{"formula": "HgBeSe2", "sg": "I-42d", "xc": "r2SCAN with spin–orbit coupling", "Sa (undoped, 900 K) [uV/K]": -500, "Seebeck coefficient Sc of the undoped material at 900 K [uV/K]": -408}